First-principles data

Formula & Case & Theory & Remark & log10 of the net rate per site in s⁻¹ at 150 °C, ignoring competing reactions & log10 of the net rate per site in s⁻¹ at 250 °C, ignoring competing reactions & log10 of the net rate per site in s⁻¹ at 350 °C, ignoring competing reactions \\
\hline
clean (100)-oriented TiN surface & reaction [CHO2]* + Ru(tmm)(CO)3 → [CHO2]Ru(tmm)(CO)2* + CO (Ru(tmm)(CO)3 = tricarbonyl(trimethylenemethane)ruthenium) at a full inhibitor layer of HCOOH (bound by HCOOH → CHO2* + ½ H2; 5.6 per nm²), less one molecule per cell,, 1.78 nm² cell, gas at 10 Pa & transition-state theory on rev-vdW-DF2//r²SCAN+rVV10 & not checked against measurements; with estimated vibrations & -15.8 & -13.2 & -11.4 \\
bare Ru(0001) & reaction [C6H13S]* + HfCl4 → Cl* + [C6H13S]HfCl3* at a full inhibitor layer of hexanethiol (bound by HexSH → C6H13S* + ½ H2; 5.7 per nm²), less one molecule per cell,, 1.57 nm² cell, gas at 10 Pa & transition-state theory on optB88-vdW//r²SCAN+rVV10 & not checked against measurements; from a constrained structure, not a true saddle; the product can fall back, so it assumes a further step that takes 1 s; the top may be a constrained point on the way into the layer; with estimated vibrations & -5.4 & -6.9 & -7.8 \\